Simulation summary

When NbTeS4 (C2/m) is calculated with r2SCAN+D3(BJ) (remark: doubtful: the cell and its end members may not have kept one structure), the mixing energy relative to TeS2 and NbS2 in the C2 structure is 76.25 meV/atom.